With r2SCAN+rVV10 and r2SCAN, we obtain for Hg3Te2Br2 (#199) (remark: signs depend on the cell's orientation) an e14 of -0.29 C/m2.

Calculations on MgCuYSe3 (#11) with DFT-r2SCAN yield an RMS atomic displacement (Y, a axis, 298 K) of 0.092 angstrom, an rms displacement u_rms of Y along [010] at T = 298 K of 0.080 angstrom, an rms displacement of Y along c at 298 K of 0.102 angstrom, an RMS atomic displacement (Cu, a axis, 298 K) of 0.132 angstrom, an rms displacement u_rms of Cu along [010] at T = 298 K of 0.114 angstrom and an rms displacement of Cu along c at 298 K of 0.109 angstrom.